compound & system & method & remark & result \\
\hline
surface reaction AlCl_ad → Al_ad + Cl_ad on the Al termination of RuAl(100) & - & harmonic transition-state theory on r²SCAN+rVV10//rev-vdW-DF2 & the same calculation in rev-vdW-DF2 missed its lab check on barriers & log10(kf/s⁻¹) at 200 °C 9.1; log10(kf/s⁻¹) at 300 °C 9.7; log10(kf/s⁻¹) at 400 °C 10.1; log10(k_rev/s⁻¹) at 300 °C, per site at unit coverages 9.0; log10 of the reactive uptake coefficient per gas-surface collision at T = 300 °C 0.0 \\
aqueous conversion of [CeF(H2O)7]²⁺ (distorted dodecahedral, doublet) to [CeF(H2O)8]²⁺ (tricapped trigonal prismatic, doublet) & balancing H2O in the liquid state & r²SCAN-D4/SMD//B3LYP-D4 with no outer waters & not checked against measurements; Ce's f orbital was held fixed, which can move it by several kJ/mol & standard Gibbs energy change at 25 °C 3.9 kJ/mol \\
dissociation of adsorbed AlClF into adsorbed AlF and Cl on the Al/Co-terminated CoAl(110) surface & - & harmonic transition-state theory on optB88-vdW//rev-vdW-DF2 & the same calculation in rev-vdW-DF2 missed its lab check on barriers & log10(kf/s⁻¹) at 200 °C 10.2; log10(kf/s⁻¹) at 300 °C 10.6; log10(kf/s⁻¹) at 400 °C 10.8; log10(k_rev/s⁻¹) at 300 °C, per site at unit coverages 8.9 \\
polar dissociation of an isolated WOCl4 molecule to WCl4⁺ and O⁻ by electron impact & - & B2GP-PLYP-D3(BJ)//ωB97X-D3(BJ) & not checked against measurements & thermochemical reaction threshold ΔE(0 K) 13.00 eV \\
H_i in an a-HfO2 stack with TaN(001) electrodes on both sides & z = 7.7 Å from the electrode's outer plane, interface 1, within a-HfO2, 8.0×10¹³ cm⁻² & LAK & one site in one model & Bader charge transfer from defect to electrode, in electrons gained by the electrode -0.04; QTAIM atomic charge of H -0.55 e \\
(0001)-oriented α-Al2O3 with its surface hydroxylated to 15.3 bridging OH per nm² & surface O atom (bonded to H and 2 Al, and to Al of the adsorbate; donating 2 H bonds to O; level with the adsorbate-free surface's top heavy atom) beside intact adsorbed AlCl, adsorbed at an areal density of 0.73/nm² & PBEsol ΔSCF on r²SCAN+rVV10 geometries & its lab check passed, but had no case like this; partly dissociated, with a bond stretched by over 18% & O 1s XPS binding energy referred to the vacuum level of the surface before adsorption and calibrated to a single measured peak 535.96 eV; XPS chemical shift of O 1s from the substrate component 1.62 eV \\
bare W(110) & reaction [CH3O3S]* + Hf(NMe2)4 → NMe2* + [CH3O3S]Hf(NMe2)3* (Hf(NMe2)4 = tetrakis(dimethylamido)hafnium) at a full inhibitor layer of methanesulfonic acid (bound by MeSO3H → CH3SO3* + ½ H2; 6.1 per nm²), less one molecule per cell,, 1.48 nm² cell & optB88-vdW//r²SCAN+rVV10 & not checked against measurements; a lower path may exist; an unconfirmed saddle; its electronic state is in doubt & ETS − EIS, with the adsorbed state as initial state (IS) 2.38 eV \\
antipolar Pbca phase of Hf0.5Zr0.5O2 with 3.12% cation-site Gd and 1.56% anion-site F substitution & relaxed lattice parameters and positions (zero stress), one Zr16Hf15GdO63F SQS, no configurational averaging & r²SCAN+rVV10 & not checked against measurements & shortest cell edge in the pseudocubic setting 5.025 Å; intermediate pseudocubic lattice parameter 5.082 Å; longest edge of the pseudocubic cell 5.250 Å \\
rutile (TiO2) & W_Ti center, charge +1, spin 1/2, about D2h symmetry, nucleus: O with 2 Ti at 1.96 to 2.00 Å and 1 W at 1.98 Å, 1.98 Å from the atom with the most spin, mean of 4 alike & PBEsol on HSE06 geometries & the sign means little, as η is near 1 & ¹⁷O quadrupole coupling constant -1.33 MHz \\
the gas-phase reaction MoO2Br2 + SiH(OSiH3)3 → Mo(OSi(OSiH3)3)(OH)Br2 & second reactant: a molecular model of a hydride; surface modeled: silica & ωB97X-D3(BJ) & the new group bends back onto the metal, which a surface may not allow & H–Si distance in the product (broken bond) 4.48 Å; Mayer bond order between the formerly bonded H and Si atoms in the product 0.00; H-O distance in the product (new bond) 0.97 Å; MBO of the newly formed H–O bond in the product 0.92; Si-O distance in the product (new bond) 1.63 Å; MBO of the newly formed Si–O bond in the product 1.21 \\
dissociation of adsorbed SiCl4 into adsorbed SiCl3 and Cl on the Co/Si-terminated CoSi(100) surface & - & RPBE//rev-vdW-DF2 & the reactant is unbound in this method, so this means little & ETS − EIS, with the adsorbed reactant as initial state 0.82 eV \\
reaction SiClI3* → SiClI2* + I* on Si-terminated ZrSi2(021) (axes c < a < b) & - & harmonic transition-state theory on r²SCAN+rVV10//rev-vdW-DF2 & the same calculation in rev-vdW-DF2 missed its lab check on barriers; the path may rise further; only an estimate, as no saddle converged & log10(kf/s⁻¹) at 200 °C 13.0; log10(kf/s⁻¹) at 300 °C 12.9; log10(kf/s⁻¹) at 400 °C 12.7; log10(k_rev/s⁻¹) at 300 °C, per site at unit coverages -5.0; log10 of the reactive uptake coefficient per gas-surface collision at T = 300 °C 0.0 \\
hydroxylated monoclinic HfO2(001), with 7.6 bridging OH per nm², after replacing 5.7 OH per nm² by Cl & 1.05 nm² cell & r²SCAN+rVV10 & - & Ev of the slab relative to E_vac -7.78 eV; E_CBM − E_vac of the slab -3.74 eV \\
β-Si3N4 (0001) surface with NH2 and NH densities of 6.0 and 6.0 nm⁻², respectively & reaction N-H* + Zr(NMe2)4 → N-Zr(NMe2)3* + HNMe2 (first ligand exchange), 1.50 nm² slab cell & r²SCAN+rVV10 & this method missed its lab check on barriers & surface reaction barrier from the adsorbed reactant, E_act 0.69 eV; ΔE‡ measured from the infinitely separated reactants -0.24 eV; activation energy of the reverse reaction starting from the adsorbed products 0.56 eV; overall kinetic barrier for reaction and desorption (largest cumulative climb between any state and a later one) 0.69 eV \\
bare molybdenum(110) & inhibitor layer of 3-hexyne (bound by hexyne → C6H9* + ½ H2), lateral cell area: 1.54 nm² & rev-vdW-DF2//r²SCAN+rVV10 & r2SCAN+rVV10 missed its lab check on layers' densities and losses & saturation density of molecules, until sites are exhausted or further molecules bind over 2.0 eV more weakly than the first 3.3 molecules per nm² \\
gas-phase oxidative addition of NH3 to CuI to form CuH(NH2)I & - & ωB97X-D3(BJ) & a species has a lower, rearranged form; a species is a high-lying triplet, not what would really form & N–H distance in the product (broken bond) 2.74 Å; Mayer bond order between the formerly bonded N and H atoms in the product 0.03; Cu-N distance in the product (new bond) 1.89 Å; MBO of the newly formed Cu–N bond in the product 0.62; Cu-H distance in the product (new bond) 1.51 Å; MBO of the newly formed Cu–H bond in the product 0.84 \\